With LAK, we obtain for CsInS2 in R-3m (cell parameters taken from CsScS2) a CBM effective mass of 0.41 m_0. Calculations on GaAlBSb3 in Cm with r²SCAN (remark: doubtful: the gap is so narrow that the bands may be inverted) yield a CBM effective mass of 0.21 m_0. Calculations on Be2Mg3Se2Te3 in R3m (+2% biaxial strain in the (0001) plane) with r²SCAN yield a CBM effective mass of 0.26 m_0. Calculations on C16H8Te3 in P212121 with HSE06+D3(BJ) (remark: doubtful) yield a CBM effective mass of 3.90 m_0.